[rVV10] C20Cl14N4 in P-1, no. 2, P = 3 GPa: CBM effective mass = 1.61 m₀
[mTASK] CsNaBr2 in P4/nmm, no. 129, (001) plane strained biaxially by -0.75%: CBM effective mass = 0.42 m₀
[r2SCAN] MgHgGe2P4 in I-4, no. 82: CBM effective mass = 0.13 m₀
[PBEsol] Rb2TeCl4I2 in I4/m, no. 87: CBM effective mass = 0.55 m₀
[HSE06] ZrTi2Pt3Si3 in P3m1, no. 156, biaxially strained by +2% in the (0001) plane, cell otherwise fixed: CBM effective mass = 1.45 m₀
[r²SCAN+D3(BJ)] CH4N2Te in Pnma, no. 62: CBM effective mass = 1.10 m₀
[SCAN] MgZrS2 in P6_3/mmc, no. 194: CBM effective mass = 0.57 m₀
[LDA] CaIn2Te4 in I422, no. 97, (001) plane strained biaxially by -4.5%: CBM effective mass = 0.30 m₀
[PBEsol] InAl4P4As in R3m, no. 160: CBM effective mass = 0.33 m₀
[PBEsol] Rb2ZnF2I2 in I4/mmm, no. 139: CBM effective mass = 0.38 m₀
[MS1] CdMgO2 in I-42d, no. 122: CBM effective mass = 0.27 m₀
[AK13] CsKInBi in R3m, at 0.5 GPa: CBM effective mass = 0.63 m₀
[PBEsol] Y6O6TeS2 in P-31m: CBM effective mass = 0.53 m₀
[HSE06+D3] C4H4N8O2 in P2_1/c, no. 14, under uniaxial strain of +2.4% in the [001] direction, other dimensions fixed (remark: doubtful): CBM effective mass = 4.88 m₀
[r2SCAN] Ca3PSb in Pmmn, no. 59: CBM effective mass = 0.45 m₀
[r²SCAN+D4] C18H10Cl2O2S2 in P-1, at 1 GPa (remark: doubtful): CBM effective mass = 5.10 m₀
[r2SCAN] Mg4SSe2Te in C222, no. 21, C222-type ordering: CBM effective mass = 0.24 m₀
[revTPSS] ScPb2TaO6 in P4/mmm, no. 123, P = 16 GPa (remark: doubtful): CBM effective mass = 0.42 m₀
[PBEsol] Sr2TeSeV4O16 in C2/m, no. 12, P = 4.5 GPa: CBM effective mass = 1.22 m₀
[HSE06] ytterbium oxysulfide (Yb2O2S) in P-3m1, no. 164, P = 6 GPa (remark: doubtful): CBM effective mass = 0.61 m₀
[optB86b-vdW] C2H8N4O3 in P2_1/c, no. 14, P = 1.5 GPa (remark: doubtful): CBM effective mass = 2.26 m₀
[r²SCAN+D3(BJ)] BTe3O3F15 in P6_3/m, no. 176, (0001) plane strained biaxially by +1.5%: CBM effective mass = 1.17 m₀
[HSE06] ScGaF6 in R-3, no. 148 (remark: doubtful): CBM effective mass = 1.06 m₀
[optB88-vdW] Pb2Ti4O9F2 in C2/m, no. 12, (010) plane strained biaxially by +2%: CBM effective mass = 1.54 m₀
[PBEsol+D3(BJ)] Sr4PBiS in I4mm: CBM effective mass = 0.07 m₀
[GLLB-SC] Ba2MgAs2 in Ibam: CBM effective mass = 0.39 m₀
[HSE06] Ba2AgCuTe2F2 in P-4m2: CBM effective mass = 0.32 m₀
[PBEsol] MgCd7Te8 in I-42m: CBM effective mass = 0.07 m₀
[vdW-DF-cx] BaSrRhH5 in Imm2, no. 44, under uniaxial strain of +2.4% in the [100] direction: CBM effective mass = 0.67 m₀
[PBEsol] LaCN2Cl in P2_1/m, no. 11, (001) plane strained biaxially by -1.2%: CBM effective mass = 1.55 m₀
[rVV10] C8H20AuF6N4P in C2/m, no. 12 (remark: doubtful): CBM effective mass = 1.81 m₀
[LDA] Mg4STe3 in R3m, no. 160: CBM effective mass = 0.22 m₀